Calculated properties

1. 20 nm of Si with 5×10²⁰ cm⁻³ As on 1×10¹⁸ cm⁻³ B, after 0.003 s at 1250 °C: VASP (LDA) R_s 291 Ω/sq, surface concentration of electrically active dopant 22.5 10¹⁹ cm⁻³